{"formula": "NbZrSi₂", "sg": "Pmmm", "xc": "RPBE", "cell volume per atom [Å³ per atom]": 17}
{"formula": "ordered Cd₀.₅Zn₀.₅S₀.₅Se₀.₅", "sg": "Pmm2", "xc": "Stillinger-Weber (force field)", "cell volume per atom [Å³ per atom]": 24}
{"formula": "AlN", "sg": "Fm-3m", "xc": "PBE", "Hill-averaged Poisson ratio": 0.156, "speed of sound (longitudinal, polycrystalline) [km s⁻¹]": 11.55, "polycrystalline shear wave velocity [km s⁻¹]": 7.373, "elastic Debye temperature θD [K]": 1187, "lab value": "AlN (P63mc): Poisson's ratio 0.25 (ceramic, 298 K), longitudinal speed of sound 10800 m/s, or 10.8 km/s, transverse speed of sound 6.27 km/s (typical polycrystalline ceramic, density 3.23 g/cm3), Debye temperature 950 K"}
{"formula": "YNi4Ga8", "sg": "I4/mmm", "xc": "PBE", "ΔHf [eV/atom]": -0.4}
{"formula": "ScYN2", "sg": "P4/mmm", "xc": "r²SCAN", "cell volume per atom [Å³ per atom]": 13}
{"formula": "CdHgS2", "sg": "R3m", "case": "-0.5% uniaxial strain along [11-20]", "xc": "PBE+D3(BJ)", "remark": "doubtful: the gap is so narrow that the bands may be crossed or inverted", "calculated Eg^dir [eV]": 0.124}
{"formula": "InGaN2", "sg": "P3m1", "case": "-2% uniaxial strain along [11-20]", "xc": "PBE+D3", "energy difference ΔE with respect to the unstrained lattice [meV per atom]": 3.234, "axial stress under uniaxial loading (tensile positive) [GPa]": -3.698}
{"formula": "NbCrS₄", "sg": "Cmmm", "xc": "PBEsol", "ΔHf [eV/atom]": -0.7}
{"formula": "MgGeSi₂As₄", "sg": "I4̄", "xc": "PBEsol", "electronic DOS in a window of about ±0.2 eV centered on the Fermi energy [states/eV per atom]": 0.242}
{"formula": "TiCe₃O₈", "sg": "C2/m", "xc": "PBEsol", "remark": "without LO-TO splitting", "top zone-centre optical mode [cm-1]": 572}
{"formula": "W2MoGe3Si3", "sg": "I4mm", "case": "-2% biaxial strain in the (001) plane", "xc": "r²SCAN", "cell volume per atom [Å³ per atom]": 14}
{"formula": "Ba3TaTi2O9", "sg": "P4/mmm", "case": "+1% biaxial strain in the (001) plane", "xc": "PBEsol", "cell volume per atom [Å³ per atom]": 13}
{"formula": "In5AlSb6", "sg": "P-4m2", "xc": "WC", "calculated band-gap energy [eV]": 0.0}
{"formula": "Sb", "sg": "Cmmm", "xc": "revPBE", "remark": "doubtful: it includes the strain energy of another functional's geometry", "ΔE relative to Pm3̄m [meV per atom]": -17.16}
{"formula": "FePI", "sg": "Pmn2₁", "case": "-1% strain applied along the [010] axis", "xc": "PBEsol", "energy difference ΔE with respect to the unstrained lattice [meV per atom]": 0.562, "axial stress under uniaxial loading (tensile positive) [GPa]": -0.952}
{"formula": "Sn3SiSe8", "sg": "P-3m1", "case": "-2.25% biaxial strain in the (0001) plane", "xc": "PBE+D3(BJ)", "cell volume per atom [Å³ per atom]": 24}